| formula | symmetry | system | method | remark | result |
|---|---|---|---|---|---|
| SnGe3 | R3m, #160 | - | PBE | - | N(E) within ~0.2 eV of EF 0.076 states/eV per atom |
| Mg3CdCu8 | P-4m2 | neutral Cu-on-Mg antisite (next to 12 Cu and 4 Mg), 24-atom cell, from the pure elements | LDA | doubtful: it includes the strain energy of another functional's geometry | E_f 1.00 eV |
| SnTiBa2O6 | Fm-3m, #225 | neutral point defect V_O, 30 atoms per supercell, pure elements as reference | r2SCAN+D3(BJ) | - | E_f 4.31 eV |
| CuYAs2 | P4/nmm, #129 | point defect Sn_As (4-fold site), substituted fraction x = 1/16 | r2SCAN | doubtful: it includes the strain energy of another functional's geometry | ΔE_sub 1.83 eV |